First-principles data

[HSE06] Hf6PtSn (Pm-3), Cu substituting for Pt, 1 in 4: density of states within about 0.4 eV of the Fermi energy = 0.637 states/eV per atom
[PBEsol] titanium silicide (Ti3Si) (Pm-3n, no. 223): density of states within about 0.4 eV of the Fermi energy = 1.404 states/eV per atom
[PBEsol] Mg-Sc-Zn compound Mg2ScZn (P4mm, no. 99), Zn_{Mg}^{×} center (12-fold site), supercell of 32 atoms: density of states within about 0.4 eV of the Fermi energy = 0.679 states/eV per atom
[LDA] VTe2 (P-6m2): density of states within about 0.4 eV of the Fermi energy = 0.671 states/eV per atom, near-EF spin polarization = -18.31 %, largest atomic spin magnetic moment = 0.830 μB
[r2SCAN] Sc-Hf-Zr compound Sc2Hf2Zr (R-3m, no. 166), Zr_{Sc}^{×} center, supercell of 35 atoms: density of states within about 0.4 eV of the Fermi energy = 1.392 states/eV per atom
[BEEF-vdW] La4PAsSb2 (P2/m, no. 10), Te_{Sb} center (site 2 of 2), 1 out of 8: density of states within about 0.4 eV of the Fermi energy = 0.186 states/eV per atom
[HSE06] HfPd14Al (P4/mmm), neutral Pd vacancy (site 5 of 5), 32-atom cell: density of states within about 0.4 eV of the Fermi energy = 0.566 states/eV per atom
[PBEsol] Au-Ag-Pd-In compound AuAgPd2In (Cm, no. 8): density of states within about 0.4 eV of the Fermi energy = 0.456 states/eV per atom